Computed values

## SnBrF3 (I4mm)
HSE06 results
calculated E_gap: 3.04 eV

## CaCuH2 (P4/mmm)
r²SCAN results
calculated E_gap: 0.00 eV

## Ga3ZnTc5Si6 (Cm)
r²SCAN results
calculated E_gap: 0.52 eV

## Ir4Sr3Sb4 (I-43m)
PBE results
calculated E_gap: 0.00 eV

## ScHS (P-6m2)
HSE06 results
calculated E_gap: 1.70 eV

## Ca3YB3O9 (Ama2)
r²SCAN results
calculated E_gap: 4.90 eV

## Sr3Cu2Zn2Sb4 (P-3m1)
HSE06 results
calculated E_gap: 0.00 eV

## NaCa2ScO4 (Cmmm)
r²SCAN+rVV10 results
calculated E_gap: 4.25 eV

## CdBi2S4 (Fd-3m)
HSE06 results
calculated E_gap: 1.51 eV

## TaNS (Pmmn)
r²SCAN+rVV10 results
calculated E_gap: 1.11 eV

## Fe2N (Pnnm)
r²SCAN results
calculated E_gap: 0.00 eV

## Nb12Ge3Sb (Fm-3)
r²SCAN results
calculated E_gap: 0.00 eV

## PtPbS (R3)
HSE06 results
calculated E_gap: 0.50 eV

## Mg2RuH6 (Fm-3m)
HSE06 results
calculated E_gap: 4.54 eV

## Ca4MnO6 (R-3c)
r²SCAN results
calculated E_gap: 3.01 eV

## SnIn3PSe3 (P3m1)
HSE06 results
calculated E_gap: 0.84 eV